DFT results

LiCuMnF4 (#74)
functional: PBE+U
V/N: 12.4 Å³/atom

Sr2RuNbO6 (I4/m), +2.25% biaxial strain in the (001) plane, other dimensions held
functional: GGA-PBE
magnetization M: 0.10 μB per atom

MgCdTe2 (P-4m2), -2.4% uniaxial strain along [001]
functional: GGA-PBEsol
remark: doubtful: the differences between the cells may be largely numerical noise or rounding; without LO-TO splitting
ω_max(Γ): 263 cm^-1

Sn3SiO8 (Pmm2)
functional: optB86b-vdW
remark: doubtful: it includes the strain energy of another functional's geometry
formation energy per atom: -2.04 eV/atom